Computed values

Crystal, Space group, Theory, Surface formation energy [J/m²]
CdSnP2 chalcopyrite(116) slab, -, r²SCAN, 0.7
BaCu5As3(112) slab, Cmcm, r²SCAN, 0.8
Ti2Ta2NbC5(301) slab, C2/m, r²SCAN, 1.8
ZrNb2C2(11-1) slab, C2/c, PBEsol, 2.4